{"formula": "CmS2", "sg": "#14", "xc": "r²SCAN shifted to the HSE06 gap", "zero-frequency electronic refractive index": 2.95, "ε_inf": 8.73, "refractive index n (λ = 589 nm)": 3.40, "static electronic birefringence": 0.381, "Δn at 589 nm": 0.788, "lowest photon energy with direct absorption coefficient α_dir ≥ 1 μm⁻¹ [eV]": 2.17}